First-principles data

r2SCAN with HSE06 band edges gives Au_i in zircon (ZrSiO4) (chemical potentials referenced to the elemental phases) (remark: a lower state may be missing; not checked against measurements) an E_form (EF at midgap) of 6.45 eV and an energetically most favorable charge state, Fermi level halfway between VBM and CBM of 1 e.
r2SCAN ΔSCF on HSE06 geometries gives an Al atom (bonded to 5 O at 1.76 to 1.95 Å; 2.2 Å from the defect's centre; 0.9 Å into the amorphous Al2O3 from the interface) at an O vacancy with added H (charge +3; 1.2 Å into the amorphous HfO2 from the interface) in a stack of a-HfO2 on a-Al2O3 (remark: atoms' shifts narrowly missed their lab check; one small model of the interface; includes a wider rearrangement of the stack; atoms move off their sites; the passivant doesn't stay bonded at the defect; the frozen core made Al's shifts 12% off in test molecules) an aluminum 2p binding energy minus its average over the interior of the amorphous Al2O3 lacking the defect of 0.43 eV.